First-principles data

## trigonal IrNi3Se8 (space group P-3m1)
vdW-DF-cx results
N(E) within ~0.4 eV of EF: 0.462 states/eV per atom

## trigonal YAlSi (space group P31m), neutral V_{Y} center, 54-atom cell
HISS results
N(E) within ~0.4 eV of EF: 0.326 states/eV per atom

## Zr2PbC MAX phase, neutral V_{C} center, 32-atom cell, from the pure elements
BEEF-vdW results
remark: doubtful: it includes the strain energy of another functional's geometry
formation energy E_f: 3.07 eV

## tetragonal magnesium boron nitride (Mg3BN3) (space group P4/mmm), (110) surface, 6.5 Å film
TPSS results
conduction band minimum below the vacuum level: 3.05 eV